{"formula": "Cs3KRb2O6", "sg": "Imm2", "case": "+2.4% biaxial strain in the (001) plane, other dimensions held", "xc": "DFT-HSE06", "calculated smallest direct gap [eV]": 3.057, "hole mass (harmonic mean over directions) [m_e]": 2.485, "energy relative to the unstrained cell [meV/atom]": 4.248, "mean in-plane stress, positive in tension [GPa]": 1.250}